Calculations on Ti3AlN (Pm-3m) with Meep, on r2SCAN yield a wire-grid polarizer extinction ratio at 365 nm of 31.5 dB and a transmittance of the wire-grid polariser at a wavelength of 365 nm of 66 %.